Task: estimate the r²SCAN result for a C dangling bond (backed by three Si, a C adatom over a second-layer C) with added F near the interface of SiO2 on the polar faces of 4H-SiC (0.4 Å into the amorphous SiO2 from interface 1, the Si face, (0001), of 4H-SiC against SiO2) (remark: one site in one model; the site was built around H, so may be tight; a lower structure may be missing; not checked against measurements).
Answer: binding energy (positive if bound) relative to interstitial F 7.3 Å into the 4H-SiC (Fermi level at the VBM of 4H-SiC) 2.72 eV, binding energy (positive if bound) relative to interstitial F 7.3 Å into the 4H-SiC (Fermi level at mid-gap of 4H-SiC) 4.10 eV and binding energy (positive if bound) relative to interstitial F 7.3 Å into the 4H-SiC (Fermi level at the CBM of 4H-SiC) 3.50 eV